formula & space group & case & theory & out-of-plane strain normal to (001) [%] \\
\hline
CPb3 & P-4m2 & +1% biaxial strain in the (001) plane & GGA-PBEsol & -0.743 \\
ordered Mg0.5Cd0.5GeP2 & I-4 & (001) plane strained biaxially by -1.2% & GGA-PBEsol & 1.513 \\
ordered Ba2Hf1.5Zr0.5O5S & P4mm & (001) plane strained biaxially by -1% & GGA-PBE & 0.792 \\
ordered Ge2.5Si0.5N4 & I-4 & (001) plane strained biaxially by -3% & GGA-PBE & 3.333 \\
CdMn5Se & P4/mmm & (001) plane strained biaxially by +0.8% & GGA-PBEsol & -0.836 \\
W2Si3C5 & I-4m2 & -1% biaxial strain in the (001) plane & r2SCAN meta-GGA & 0.891 \\
FeNbO6Pb2 & P4/mmm & (001) plane strained biaxially by +0.8% & r2SCAN meta-GGA & -0.689 \\
BiNaS2 & I41/amd & (001) plane strained biaxially by +2% & GGA-PBEsol & -0.781 \\
Ag2AlInTe4 & I-4 & +0.8% biaxial strain in the (001) plane & r2SCAN meta-GGA & -1.098 \\
Sc3In2N5 & I4/mmm & +1% biaxial strain in the (001) plane & GGA-PBE & -0.795 \\
ordered CdS0.5Se0.5 & P4/mmm & (001) plane strained biaxially by +2% & GGA-PBEsol & -1.412 \\
ordered PbHf0.5Ti0.5O3 & I4/m & (001) plane strained biaxially by -0.75% & GGA-PBE & 0.611 \\